first transition state (TS1) for breaking the Si-N bond of the Si3N4 model cluster Si(NH2)(OH)2-NHSiH3 with H2F3⁻(aq), 3 further explicit waters, etchant at 1 mol/L, associative path; at this point: Si-F forms by ωB97M-V/SMD//B3LYP-D4 → Wiberg bond index of the Si–N bond to the leaving group 0.82, IAO partial charge of the central Si 1.86 e, q_IAO(leaving N) -1.18 e, Wiberg index of the developing Si···F bond 0.15
amorphous Ga-Zn oxide (Ga:Zn = 1:1), O atom (bonded to 1 Ga and 2 Zn; 2.69 Å from the defect) at an O vacancy (charge +2; the missing O was bonded to 2 Ga and 1 Zn; nearest metals Ga at 1.6 Å, Ga at 2.0 Å, Zn at 2.0 Å, Zn at 3.0 Å and Zn at 3.4 Å) by LAK on r²SCAN geometries (remark: such values missed their lab check; a learned potential made the glass; includes a lasting rearrangement of the glass) → C_Q(¹⁷O) 4.70 MHz
amorphous In-Zn-O with In:Zn = 1:1, O atom (bonded to 3 In and 1 Zn at 1.99 to 2.22 Å), defect-free, quenched sample 7 by DFT-r2SCAN (remark: such values missed their lab check; a learned potential made the glass) → C_Q(¹⁷O) -2.07 MHz, quadrupole asymmetry parameter η 0.12
Sb monomer on monolayer MoSe2 by transition-state theory on r²SCAN+rVV10 (remark: this method missed its lab check on barriers; only a scale, as the barrier is under 3 kT) → hop frequency per pathway in the easiest direction at 25 °C 2.7e+11 s⁻¹, hop frequency per pathway in the easiest direction at 100 °C 3.2e+11 s⁻¹, hop frequency per pathway in the easiest direction at 250 °C 3.8e+11 s⁻¹, hop frequency per pathway in the easiest direction at 400 °C 4.1e+11 s⁻¹
Si-N bond breaking by H2O, with assistance from NH3, in the water-solvated Si(CH2SiH3)(OH)2-NHSiH3 cluster model of SiCN, 3 further explicit waters, etchant at 1 mol/L, associative path by ωB97M-V/SMD//B3LYP-D4 (remark: this method missed its lab check) → reactant-complex free energy at 25 °C, referenced to the free reactants 22.8 kJ mol⁻¹, Gibbs energy of activation for TS1 measured from the separated reactants (Si-O formation and H transfer, 25 °C) 66.6 kJ mol⁻¹, G_rel of the 1st intermediate (adduct, T = 25 °C, referenced to separated reactants) 61.1 kJ mol⁻¹, relative free energy of the second transition structure (H transfer) at 25 °C, with the sum of the isolated reactants set to zero 76.3 kJ mol⁻¹, second-intermediate free energy referenced to the free reactants (adduct, 25 °C) 35.8 kJ mol⁻¹, G(product complex) − G(separated reactants) at 25 °C -14.3 kJ mol⁻¹
Al(C2H5)Cp adsorbed on Al-terminated Ni2Al3(10-11) by RPBE//rev-vdW-DF2 (remark: the same calculation in rev-vdW-DF2 missed its lab check; an adsorbate's ring lies on the surface, and has nearly left its metal) → formation energy relative to Al(s), CH4(g) and H2(g) 7.54 eV
amorphous In-Zn-O with In:Zn = 2:1, O atom (of a hydroxyl; neighbours In at 2.25 Å (which has 6 O), In at 2.26 Å (5 O), In at 2.39 Å (6 O); H at 0.988 Å; 0.99 Å from the defect) at interstitial H (charge -1; as a hydroxyl; nearest metals In at 2.6 Å, In at 2.8 Å, In at 2.8 Å, In at 2.8 Å and In at 3.2 Å) by LAK on r²SCAN geometries (remark: such values missed their lab check; a learned potential made the glass; it may ionize in a larger cell; metals trap two of the electrons, and in HSE06 such forms are almost never as stable as charge +1; includes a lasting rearrangement of the glass) → C_Q(¹⁷O) -4.68 MHz, quadrupole asymmetry parameter η 0.27
amorphous InGaZnO_x (In/Ga/Zn molar ratio 10/1/1), metal with a share of the trapped electrons at an O vacancy holding one H (charge -1; with two electrons trapped on metals) by LAK ΔSCF on r²SCAN geometries (remark: not checked against measurements; a learned potential made the glass; without the cell's charged background, about 0.2 eV higher per unit of positive charge; most sites may ionize in a larger cell; some sites aren't minima in HSE06; some sites include a lasting rearrangement of the glass; most sites are probably less stable than at charge +1) → mean Ga 2p core-level binding-energy shift over 7 Ga sites (relative to the Ga mean in the defect-free film) -0.43 eV, lowest Ga 2p binding energy shift among 7 Ga sites with respect to the Ga average in the defect-free film -0.73 eV, Ga 2p chemical shift with respect to the average Ga 2p binding energy in the defect-free film, highest of 7 sites where that atom is gallium 0.03 eV, mean In 3d core-level binding-energy shift over 33 In sites (relative to the In mean in the defect-free film) -0.36 eV, lowest In 3d binding energy shift among 33 In sites with respect to the In average in the defect-free film -1.10 eV, In 3d chemical shift with respect to the average In 3d binding energy in the defect-free film, highest of 33 sites where that atom is indium 0.07 eV
wurtzite InN (P63mc), interstitial H, charge +1 by HSE06 (partly with r²SCAN force constants) + T-matrix (remark: not checked against measurements; the defect's scattering is probably a little low; a charged defect's resonance can depend on the cell's size; from a small supercell, whose images affect the defect strongly; rough, as an atom is too loosely held to be harmonic) → lowest resonance frequency in phonon scattering from the phase shifts, including broad resonances 2.4 THz
SnSSe on ZrS2 with the S plane at the interface (S-Sn-Se upward), midway between AbC AcB and AbC BaC stacking, sites lettered from the bottom, anions in capitals, strained to a common lattice by optB86b-vdW (remark: not checked against measurements) → ΔV (top vacuum − bottom vacuum) 340.6 mV
amorphous In-Ga-Zn oxide (In:Ga:Zn = 5:1:3), In atom (bonded to 5 O; to 6 O without the defect; 3.15 Å from the defect) at interstitial H (charge +1; as a hydroxyl; nearest metals In at 2.5 Å, In at 2.6 Å, Zn at 2.6 Å, In at 2.7 Å and Zn at 2.7 Å) by LAK on r²SCAN geometries (remark: such values missed their lab check, which had only other elements; a learned potential made the glass) → ¹¹⁵In nuclear quadrupole coupling constant (C_Q) -98 MHz
Cu (Fm-3m), Co-F pair (Co on Cu's site and F on Cu's site), 108-site supercell, 4.61 Å apart, on lattice sites 4.37 Å apart, sharing no host neighbours by DFT-r2SCAN (remark: a lower filling of the d orbitals may be missing) → local magnetic moment on Co 1.87 μ_B, local magnetic moment on F 0.00 μ_B
a-InGaZnO4 (cooling rate 3 K/ps), H atom (neighbours In at 1.76 Å (which has 4 O); nearest O at 2.60 and 2.62 Å) at an O vacancy holding two H (charge 0; as two H on metals; the missing O was bonded to 2 In and 2 Zn; nearest metals In at 2.0 Å, Zn at 2.0 Å, Zn at 2.2 Å, In at 2.7 Å and Ga at 3.3 Å) by HSE06 on r²SCAN geometries (remark: such values missed their lab check, which had only other elements; a learned potential made the glass) → electric quadrupole coupling constant C_Q of the ²H nucleus 0.052 MHz, quadrupole asymmetry parameter η 0.23
hexagonal NTa (P-6m2, #187), Cl_{i} diffusion, at rest Cl takes a site of N and pushes that atom out, at the highest saddle for diffusion along [001], Cl next to 3 N and 6 Ta by DFT-r2SCAN → shortest chlorine-nitrogen distance 2.10 Å, shortest chlorine-tantalum distance 2.31 Å, d(Cl–nearest ideal N site) 1.67 Å, chlorine hopping distance 0.91 Å
amorphous Ga-Zn-O with Ga:Zn = 2:1, O atom (bonded to 3 Ga; 2.87 Å from the defect) at an O vacancy holding one H (charge +1; as H on metal; the missing O was bonded to 3 Ga; nearest metals Ga at 1.8 Å, Ga at 1.9 Å, Ga at 2.8 Å, Ga at 3.5 Å and Ga at 3.7 Å) by HSE06 on r²SCAN geometries (remark: such values missed their lab check; a learned potential made the glass; includes a lasting rearrangement of the glass) → C_Q(¹⁷O) 6.91 MHz
AlSb (F-43m) with Be on 6.25% of the Al sites (1.1×10²¹ cm⁻³), periodic array of neutral dopants, at the undoped r2SCAN+rVV10 lattice, no spin-orbit coupling by HSE06 on r²SCAN geometries (remark: this method missed its lab check) → Drude effective mass for an equal density of holes in the rigid bands of the undoped host 0.437 mₑ, unscreened Drude plasma frequency of the pure host with equivalent rigid-band hole doping 1.84 eV
the gas-phase dissociation SeCl(NiPr2) → SeCl + NiPr2 by PBE0-D3(BJ)//ωB97X-D3(BJ) (remark: not checked against measurements) → bond dissociation energy at 0 K 2.29 eV
monoclinic (P21/c) Hf0.75Zr0.25O2 with Ga on 12.5% of the cation sites and compensating vacancies on 3.12% of the O sites, stress-free, one quasi-random Hf21Zr7Ga4O62 cell by r²SCAN+rVV10 → theoretical density 8.576 g/cm³, effective polar phonon wavenumber 335 cm^-1
NiCl2 on H-precovered (11.5 nm⁻²) Ni-terminated δ-Ni2Si(100), b<a<c, 1.05 nm² cell by rev-vdW-DF2 → shortest interfacial Ni–Si bond, adsorbate Ni to surface Si 2.39 Å, shortest bond from adsorbate Ni to surface Ni 2.42 Å, shortest interfacial Cl–Ni bond, adsorbate Cl to surface Ni 2.23 Å, longest Ni–Cl bond in the adsorbed species 2.20 Å
(0001) surface of β-Si3N4 covered with NH2 (6.0 nm⁻²) and NH (6.0 nm⁻²), reaction N-H* + TiF4 → N-TiF3* + HF (first ligand exchange), 1.50 nm² cell by HSE06-D3(BJ)//r²SCAN+rVV10 → calculated thin-slab band gap with surface states for the starting surface 4.14 eV, highest occupied level of the slab relative to the vacuum level before the reaction -4.86 eV, slab LUMO energy relative to vacuum before the reaction step -0.72 eV, calculated transition-state bandgap of the thin slab with surface states included 2.77 eV, calculated gap between the highest occupied and lowest unoccupied levels of the reacted thin slab (surface states included, any gaseous product removed) 3.13 eV, energy of the slab's highest occupied state with respect to vacuum after reaction and desorption of any gaseous byproduct -5.50 eV
amorphous In-Ga-Zn oxide (In:Ga:Zn = 1:2:1), Ga atom (bonded to 5 O at 1.85 to 2.14 Å), defect-free, quenched sample 6 by DFT-r2SCAN (remark: such values missed their lab check; a learned potential made the glass) → ⁷¹Ga quadrupole coupling C_Q (eQV_zz/h) 17.0 MHz, quadrupole asymmetry parameter η 0.46
extra O atom at an interstitial site near the amorphous HfO2/amorphous Al2O3 interface, 1.5 Å into the amorphous Al2O3 from interface 1, bonded to 2 O at charge +2, bonded to 2 Al + 1 Hf at charge -2 by DFT-HSE06 (remark: one site in one model) → M_tot (spin) for charge state 0 0.00 μ_B, d(O–O), shortest bond of the O atom, q = 0 1.423 Å, Q(O) from IAO analysis, charge state 0 -0.43 e
amorphous-phase GeO2, one N2 molecule, at one cell's bottleneck, in a ring of 7 Ge and 7 O atoms, centred 2.38 Å from the nearest atom of the undisturbed glass, closest contact N to O 2.70 Å by r²SCAN on r²SCAN+rVV10 geometries (remark: not checked against measurements; a learned potential made the glass) → energy barrier for permeation from the gas phase to the highest saddle point on the most favourable path through the glass 0.69 eV, activation energy for diffusion, from the most stable site to the top of the easiest path through the glass 0.76 eV
cubic BAs (F-43m), C on As's site next to Si on B's site, charge 0, C3v symmetry, local vibrational mode: the 2nd highest of 9, 2-fold degenerate by RPBE at r²SCAN's lattice (remark: may lie within the host's longitudinal optical band) → vibrational wavenumber in the harmonic approximation using a cell with 64 sites and a single k point 784 cm^-1
a single Hf adatom at a B step (with a triangular microfacet) of Al(111) by transition-state theory on RPBE with r²SCAN+rVV10's prefactor (remark: the same calculation in r2SCAN+rVV10 missed its lab check on barriers; the adatom is metastable, as it's lower once it enters or rearranges the surface) → per-path rate constant for interlayer hopping down the step at 25 °C 0.0041 s⁻¹, per-path rate constant for interlayer hopping down the step at 100 °C 3.6 s⁻¹, per-path rate constant for interlayer hopping down the step at 250 °C 7900 s⁻¹, per-path rate constant for interlayer hopping down the step at 400 °C 560000 s⁻¹
4H-SiC (P63mc), Ti on Si's site next to interstitial O, 4H polytype, charge +1, spin 1/2, on the quasi-cubic site of Si, about Cs symmetry, nucleus: O with 1 C at 1.37 Å, 1 Si at 1.69 Å and 1 Ti at 1.93 Å, part of the defect, 1.37 Å from the atom with the most spin by r²SCAN on HSE06 geometries (remark: in a test radical the isotropic part was over 25% off the all-electron value) → isotropic hyperfine parameter a for ¹⁷O -15.8 MHz, ¹⁷O dipolar hyperfine coupling T (A∥ = a_iso + 2T) -10.9 MHz
antipolar orthorhombic ZrO2 (Pbca) with 3.12% of the cations replaced by La and 1.56% of the anions by Cl, stress-free, one quasi-random Zr31LaO63Cl cell by r²SCAN+rVV10 → mean Bader net atomic charge on lanthanum 2.16 e, mean Bader net atomic charge on zirconium 2.68 e, mean Bader net atomic charge on oxygen -1.34 e, mean Bader net atomic charge on chlorine -0.69 e
gaseous SiMeBr3, name: tribromo(methyl)silane by binary-encounter-Bethe (BEB) theory on G0W0 levels//ωB97X-D3(BJ) (remark: this method missed its lab check) → peak electron-impact TICS 18.7 Å²
amorphous InGaZnO_x (In/Ga/Zn molar ratio 2/1/3), nearest metal to an H on metal at an O vacancy holding one H (charge +1) by DFT-r2SCAN (remark: such values missed their lab check; a learned potential made the glass; some sites include a lasting rearrangement of the glass) → magnitude of the ⁶⁷Zn quadrupole coupling constant C_Q, averaged over 10 sites where the metal is Zn 19.4 MHz, ⁶⁷Zn C_Q magnitude (min of 10 Zn sites) 9.1 MHz, maximum absolute nuclear quadrupole coupling constant C_Q of zinc-67 among 10 sites where that atom is zinc 29.3 MHz, standard deviation (1σ) of the magnitude of the ⁶⁷Zn quadrupolar coupling constant C_Q over 10 Zn sites 7.0 MHz
amorphous In-Ga-O with In:Ga = 1:5, Ga atom (bonded to 5 O; to 4 O without the defect; 3.56 Å from the defect) at interstitial H (charge -1; as H on metal; nearest metals Ga at 1.5 Å, In at 2.2 Å, Ga at 2.7 Å, Ga at 3.1 Å and Ga at 3.2 Å) by HSE06 on r²SCAN geometries (remark: such values missed their lab check; a learned potential made the glass; usually not the lowest form at this charge) → ⁷¹Ga quadrupole coupling C_Q (eQV_zz/h) 11.7 MHz
rutile SnO2 (P42/mnm), Ir on Sn's site, net spin 2 μB at charge +1 and 1 μB at charge 0 by r²SCAN + one-dimensional multiphonon theory with HSE06 coupling (remark: other routes probably dominate; such values missed their lab check badly, and real capture can be far faster) → direct NMP electron capture cross section, 300 K, charge state +1 2.4e-22 cm²
near-interface interstitial O atom in the Al2O3-on-Al0.25Ga0.75N(0001) stack, 5.9 Å into the Al0.25Ga0.75N from interface 1, the Ga face, (0001), of Al0.25Ga0.75N against Al2O3, bonded to 1 Al + 3 Ga at charge +2, bonded to 1 Al + 2 Ga at charge -2 by HISS (remark: one site in one model; includes a wider rearrangement of the stack; the defect moves or rebonds away from this site; the same calculation in HSE06 missed its lab check) → (+2/0) charge transition level above the VBM of Al0.25Ga0.75N 1.99 eV